Calculated properties

SevenNet-0 (machine-learned potential) predicts that a neutral Cl vacancy in rorisite (CaFCl) (space group P4/nmm) (under +1.2% of biaxial strain in the (001) plane, 24-atom cell, from the pure elements) has a formation energy of 3.31 eV.

DFT-r2SCAN gives the (11-20) surface of Hf2S3 (space group R-3) (12.1 Å film) a surface energy of 0.87 J/m².

HSE06+D3 gives a nanosheet of CuC4NH3I (space group P-1) (2L) an electron affinity of 3.20 eV.

DFT-PBEsol gives Ag4 Cd1 Sc5 (space group P4/mmm) a density of states within about 0.4 eV of the Fermi level of 1.014 states/eV per atom.